| Compound | Space group | System | Theory | Surface energy [J m-2] |
|---|---|---|---|---|
| Ni3H2N8O24 | P21/c | (100) facet | r²SCAN+U+rVV10 | 0.09 |
| Hf11Au6N6 | Pmmn | (001) surface | r2SCAN | 1.14 |